Computed values

BaSrCdAs₂ (space group Cmc2₁, No. 36), (100) surface, slab thickness = 6.7 Å; r2SCAN+D3(BJ)-ATM; E_vac − E_VBM 3.73 eV
Pd₃AuBi₆Sb₂ (space group R3̄, No. 148), (0001) surface, slab thickness = 11.9 Å; r2SCAN+SOC (remark: doubtful: it includes the strain energy of another functional's geometry); surface energy 0.70 J/m2
HfRuSi (space group Pnma), (010) surface, 6.1 Å film; HSE06; E_vac − EF 4.47 eV
In₂AlP₃ (space group Pm, No. 6), neutral phosphorus self-interstitial, 24-atom supercell, referenced to the pure elements; r2SCAN+D3(BJ)-ATM; ΔEf 3.06 eV
Hf2PtSi2 (space group P4/mbm), (100) surface, 12.6 Å film; r2SCAN+SOC; density of states within about 0.2 eV of the Fermi energy 0.380 states/eV per atom
LaNiAgSi2 (space group P4/nmm), (100) surface, 8.3 Å film; r2SCAN+rVV10; E_vac − EF 3.98 eV
Ga2TeSe (space group C2/m), sheet, 2 layers; HSE12; average electron effective mass 0.24 m_0
Sr3Mn2NiO9 (space group P-3m1); HSE06 (remark: doubtful: it includes the strain energy of another functional's geometry); formation energy -1.99 eV atom⁻¹
Sr2V2O7, (110) film, about 12 Å thick (on the ordered crystal's own axes); PBEsol; E_vac − E_VBM 6.16 eV
alpha-PbO2-type GeO₂, phosphorus substitutional on germanium, site fraction 1/8; r2SCAN; energy of substitution 2.18 eV
CaAuZn₂, thin (010)-oriented layer, film thickness ~10 Å, plane indexed on the ordered lattice; PBEsol; E_vac − EF 2.90 eV
tetragonal SrNbO₃, (100) surface, slab thickness = 8.5 Å; PBEsol+DMFT; calculated band gap 0.00 eV